Simulation summary

With r2SCAN+U+rVV10, we obtain for triclinic Cu₁₉O₂₀ (P-1) an atomic volume of 10 Å^3/atom.
With the study of doping limits (r2SCAN, against HSE06's band edges), we obtain for half-Heusler TaIrGe a p-type Fermi-level pinning energy above the valence-band maximum of -0.17 eV and an n-type Fermi-level limit below EC of -0.36 eV.
With a fit to the RPA's screening (on r2SCAN's bands), we obtain for trigonal Dy₄Cu₆S₉ (P-3m1) a screening wave vector of 1.29 Å⁻¹.
Calculations on a (20-1) slab of monoclinic Y₂Hf₂N₃ (C2/m) with r²SCAN yield a surface energy of 1.9 J m-2.
With r²SCAN, we obtain for MgIr5PtZnGa4 (Imm2) a modulus of elasticity in shear of 93 GPa and an E-modulus of 244 GPa.
Calculations on trigonal Ti₂CSe₂ (P-3m1) with r²SCAN yield a calculated density of 5.15 g/cm^3, an energy above the convex hull of competing phases of 108 meV per atom, a cohesive energy of the solid of 5.47 eV/atom and a density of states at the Fermi level of 0.29 per eV per atom.
Calculations on Ba2Th3As3S2 (I4/mmm) with r2SCAN+rVV10 yield a net magnetic moment μ of 0.0 μ_B/atom.
Calculations on tetragonal Pd₂AuIn (P4/mmm) with r²SCAN yield an atomic volume of 17 Å^3/atom.
With HSE, we obtain for monoclinic ErY₂CuO₆ (C2/m) (remark: 4f levels left out) a theoretical smallest direct gap of 2.28 eV.
With r²SCAN, we obtain for monoclinic Ba₄Sr₂C₉ (C2/m) a calculated density of 4.73 g/cm^3, an energy above the convex hull of competing phases of 20 meV per atom and a cohesive energy of the solid of 5.48 eV/atom.
With HSE06 with spin-orbit coupling, we obtain for Th7Sc3Pt7Au3Pb7Sn3 (R3m) a difference between the direct and fundamental band gaps (HSE06+SOC) of 0.11 eV and a SOC-induced band gap narrowing (HSE06) of 0.16 eV.
With r2SCAN, against HSE06's band edges, we obtain for H in an interstitial position in orthorhombic CdBe₄Te₅ (Pmn2₁) a defect donor level below the conduction band edge of 0.93 eV, an acceptor level above the VBM of 0.12 eV, a min(ET − EV, EC − ET) for the deepest defect level of 0.12 eV and a formation energy of interstitial H⁺ with the Fermi level at the valence band maximum (H₂ gas reference) of 1.55 eV.